Computed values

r2SCAN run on orthorhombic gadolinium aluminate finished: enthalpy of formation = -3.58 eV per atom [measured: formation enthalpy = -1785 kJ/mol (perovskite, 298 K)]
r2SCAN run on tetragonal TaIr2 [I4_1/amd] finished: enthalpy of formation = -0.72 eV per atom
G0W0@HSE06 run on triclinic Na4NbO5 [P-1], start: HSE06 finished: QP energy gap Eg from HSE06-based G0W0 = 3.79 eV, smallest direct QP gap between same-spin bands from one-shot GW on HSE06 = 3.85 eV, CBM exchange splitting (G0W0, HSE06 starting point) = 3.48 eV, VBM exchange splitting ΔEex (G₀W₀/HSE06) = 0.13 eV
PBEsol+DMFT at 600 K with a fixed double counting run on Mn3Te4 [Cmmm], double counting: fixed, bands: pbesol, kelvin: 600 finished: magnetic-ion contribution to the states at the poorer edge of the DMFT gap (0 if there is no gap or a wide band sets it) = 0.00 %, site-averaged persistent magnetic moment μ_Mn in DMFT = 3.96 μ_B
r2SCAN run on monoclinic TcAu2Tl5 [P2_1/m] finished: mean atomic volume = 25.4 A^3/atom
r2SCAN+rVV10 run on tetragonal Ti2Ni3Bi3 [P4/nmm] finished: enthalpy of formation = -0.21 eV per atom
r2SCAN+rVV10 run on trigonal Sb2SiSe5 [P-3m1] finished: density ρ = 5.63 g/cm3, energy above the convex hull of competing phases = 206 meV per atom, cohesive energy = 3.15 eV per atom, D(EF) = 0.15 per eV per atom
r2SCAN+rVV10 run on HgAlSiSb3 [Pm] finished: mean atomic volume = 27.9 A^3/atom
r2SCAN+U run on LuFe2CrO6 [P1] finished: shear modulus G = 92 GPa, elastic modulus = 240 GPa
the RPA on formation and cohesion (on r2SCAN's orbitals) run on trigonal Al2CS [P-3m1] finished: formation energy E_f at the RPA level = -0.82 eV per atom, RPA cohesive energy = 4.89 eV per atom
r2SCAN run on monoclinic PtSi2O6 [C2/c] finished: mean atomic volume = 11.4 A^3/atom
HSE06 run on triclinic BiNbReO6 [P-1] finished: net magnetization = 0.00 μB/atom
r2SCAN run on trigonal FeCo2Pd3 [P-3m1] finished: density ρ = 10.24 g/cm3, energy above the convex hull of competing phases = 81 meV per atom, cohesive energy = 4.43 eV per atom, D(EF) = 0.54 per eV per atom
r2SCAN+U run on orthorhombic GaTiO3 [Pca2_1] finished: enthalpy of formation = -2.71 eV per atom
r2SCAN run on orthorhombic FeIn2Te4 [Pmn2_1] finished: theoretical band gap = 0.13 eV
r2SCAN run on monoclinic CuZn2O3 [Pm] finished: net magnetization = 0.00 μB/atom